Computed values

Calculations on C2 adsorbed on Ru(0001) precovered with 13.8 O per nm² (1.02 nm² cell) with r2SCAN+rVV10//rev-vdW-DF2 (remark: the same calculation in rev-vdW-DF2 missed its lab check on clean surfaces) yield an energy of formation from CH₄(g) and H₂(g) of 7.03 eV and a shift in adsorption energy vs. the clean surface (positive if weaker) of 3.89 eV.